Simulation summary

bare C54-TiSi2(001), reaction [C4H9S]* + Ru(tmm)(CO)3 → [C4H9S]Ru(tmm)(CO)2* + CO (Ru(tmm)(CO)3 = tricarbonyl(trimethylenemethane)ruthenium) at a full inhibitor layer of butanethiol (bound by BuSH → C4H9S* + H*; 5.1 per nm²), less one molecule per cell,, 1.57 nm² cell
functional: r2SCAN+rVV10
remark: an unconfirmed saddle; the slab has a lower form
reacting Ru–S bond distance at the saddle point: 3.25 Å
reacting Ru–C bond distance at the saddle point: 2.84 Å